PdSi on a Si(001) substrate, with H segregated at the interface / r2SCAN with HSE06 band edges (remark: this method failed its lab check) / n-type Schottky barrier: 0.65 eV / p-type Schottky barrier: 0.46 eV
monolayer antimonene on Os(0001) / r2SCAN+rVV10 with HSE06 band edges (remark: this method failed a lab check: a barrier's change between two contacts, against spectra) / n-type Schottky barrier: 0.909 eV / p-type Schottky barrier: 0.56 eV
Er₃Si₅ on a Si(001) substrate, with B segregated at the interface / r2SCAN with HSE06 band edges (remark: this method failed its lab check; 4f levels left out) / n-type Schottky barrier: 0.14 eV / p-type Schottky barrier: 0.98 eV
tetragonal TiAl(110)/trigonal SrZn₂P₂(101̄1) stack / r2SCAN+rVV10 with HSE06 band edges (remark: this method failed a lab check: a barrier's change between two metals on one substrate) / n-type Schottky barrier: 0.51 eV / p-type Schottky barrier: 0.94 eV
amorphous Si0.9Zn0.1O1.9 on InGaP2 / r2SCAN with hybrid band edges (remark: a learned potential made the glass; this method failed its lab check) / electron injection barrier: 3.067 eV / hole injection barrier: 4.094 eV
NiAl(110) on an YF₃(010) substrate / r2SCAN+rVV10 with HSE06 band edges / n-type Schottky barrier: 3.37 eV
ZrC on a CdS(0001̄) substrate / r2SCAN with HSE06 band edges (remark: this method failed a lab check: a barrier's change between two contacts on one III–V crystal; this method failed a lab check: a barrier's change between two nitrides or other such compounds on Si or Ge) / n-type Schottky barrier: -0.14 eV / p-type Schottky barrier: 2.31 eV
cubic ScRh₃(111)/trigonal SrMg₂Bi₂(0001) stack / r2SCAN+rVV10 with HSE06 band edges (remark: this method failed a lab check: a barrier's change between two metals on one substrate) / n-type Schottky barrier: 0.23 eV
NiSi on a diamond(111) substrate / r2SCAN with HSE06 band edges (remark: this method failed its lab check) / n-type Schottky barrier: 4.66 eV / p-type Schottky barrier: 0.64 eV
tetragonal Gd₂BiO₂(103)/cubic ZnTe(110) stack / r2SCAN+rVV10 with HSE06 band edges (remark: this method failed a lab check: a barrier's change between two metals on one substrate; 4f levels left out) / n-type Schottky barrier: 1.45 eV / p-type Schottky barrier: 0.59 eV
Sb(0001) on a Si₂N₂O(110) substrate / r2SCAN+rVV10 with HSE06 band edges / n-type Schottky barrier: 4.10 eV